First-principles data

[optB88-vdW//rev-vdW-DF2] Ta(CH3O)5/Al3Ta(110) (Al termination, CH3 precoverage 7.5 nm⁻²), lateral cell area: 1.86 nm² (remark: a rough estimate, and no saddle; the path's top lies elsewhere): E_barrier for adlayer penetration, from the gas phase = 0.41 eV